Simulation summary

Al1 N4 Sc3 (P2$_1$/m), -1.2% biaxial strain in the (001) plane by DFT (PBEsol) => energy relative to the unstrained cell 5.205 meV/atom, mean in-plane stress, positive in tension -6.496 GPa
Mo2 Se3 Te5 W2 (P3m1), +1.6% biaxial strain in the (0001) plane by rev-vdW-DF2 => strain normal to the (0001) plane -0.757 %